Computed values

Q: What does r²SCAN give for an O atom (bonded to 1 In, 1 Ga and 1 Zn; 3.55 Å from the defect) at an O vacancy holding two H (charge +2; as one H on metal and a hydroxyl; the missing O was bonded to 2 In and 1 Ga; nearest metals Ga at 1.8 Å, In at 2.1 Å, In at 3.0 Å, Ga at 3.7 Å and Ga at 3.7 Å) in glassy InGaZnO4 (remark: not checked against measurements; a learned potential made the glass; without the cell's charged background, about 0.2 eV higher per unit of positive charge; with the core hole its sign may differ)?
A: The O 1s BE shift (initial state only) vs. mean O BE of the defect-free film is -0.23 eV and the initial-state O 1s core-level shift (CLS) from the same atom's binding energy in the pristine structure is 0.01 eV.